Within PBEsol+DMFT, nickel(II) telluride (No. 166) (uniaxial strain ε = -1% along [11̄00]) is found to have a largest screened d-shell local moment in the paramagnetic phase of 0.065 μ_B, an instantaneous d-shell moment (maximum over sites) of 1.007 μ_B and an effective mass enhancement of 1.316.

Within MACE-MPA-0 (machine-learned potential), SnAs₂S₂Te₂ (No. 160) (remark: doubtful: it includes the strain energy of another functional's geometry) is found to have a formation energy per atom of -0.05 eV atom⁻¹.

Within SevenNet-0 (machine-learned potential), Cs₄RbCuO₂Te (No. 123) (+2.25% shear, axes [110] and [001]) is found to have a lowest optical-branch frequency at the BZ center (negative for an imaginary mode) of 30.02 1/cm.

SrPdSb (P-6m2) was studied in LDA, where its Debye temperature (elastic) equals 215.4 K.

B₃PAsSb (No. 156) (at 8 gigapascals) was studied in N12 (remark: without LO-TO splitting), where its ω_max(Γ) equals 827 1/cm.

Within PBEsol, magnesium selenide (No. 136) is found to have a volume per atom of 27.3 Å³ per atom.

aluminum phosphide (No. 136) (uniaxial strain ε = -3% along [001]) was studied in PBEsol, where its volume per atom equals 21.2 Å³ per atom.

Within GW (G0W0@PBEsol), ordered MgSe₀.₅Te₀.₅ (No. 156) is found to have a computed minimum direct band gap of 3.027 eV.